Crystal, Space group, Case, Method, Remark, Result
1T-vanadium disulfide, -, -, DFT (LDA), -, average DOS within approximately ±0.2 eV of the Fermi level 0.669 states/eV per atom; average vF 3.529 10⁵ m/s
CrB-type ScSi, Cmcm, -, mBEEF, -, average DOS within approximately ±0.2 eV of the Fermi level 0.487 states/eV per atom; average vF 4.568 10⁵ m/s
AlIrTiCa, "P4/nmm, tetragonal", "(110) plane strained biaxially by -1.5%, remaining dimensions unchanged", SCAN+rVV10, "doubtful: the average over energy may be far from the value at the Fermi level itself, and can even change the other way", average DOS within approximately ±0.2 eV of the Fermi level 0.316 states/eV per atom
NiSbSn, R-3m, -0.5% biaxial strain in the (0001) plane, DFT-PBEsol, -, average DOS within approximately ±0.2 eV of the Fermi level 0.526 states/eV per atom; strain energy 0.067 meV/atom; average in-plane stress (tensile positive) -0.170 GPa